Calculated properties

## reaction 3/4 WSi2(s) + WOF4(g) → 1/2 SiO2(s) + 7/4 W(s) + SiF4(g)
rev-vdW-DF2 results
remark: this method missed its lab check, putting depositions too far uphill
E<sub>elec</sub>(products) − E<sub>elec</sub>(reactants): -4.08 eV
ΔG at 200 °C with each gas at 1 bar: -3.86 eV
ΔG at 300 °C with each gas at 1 bar: -3.82 eV
ΔG at 400 °C with each gas at 1 bar: -3.79 eV

## NO adsorbed on Si-terminated C49-TiSi2(021) (axes a < c < b)
r2SCAN+rVV10//rev-vdW-DF2 results
remark: the same calculation in rev-vdW-DF2 missed its lab check; the surface itself rearranges
E<sub>ads</sub> (negative if bound): -2.70 eV
formation energy relative to NH<sub>3</sub>(g), H<sub>2</sub>O(g) and H<sub>2</sub>(g): 1.76 eV